First-principles data

compound & space group & method & largest phonon frequency in the Brillouin zone [cm-1] & average phonon frequency ⟨ω⟩ [cm-1] & equivalent Debye temperature for the first phonon frequency moment [K] & maximum phonon gap width Δω_max [cm-1] & zero-point energy (ZPE) [meV per atom] & c_v at 298 K [J/g·K] \\
\hline
CrH16C8O2Br2 & P-1 & r2SCAN+rVV10 & 3127 & 1209 & 2318 & 1499 & 224.8 & 0.729 \\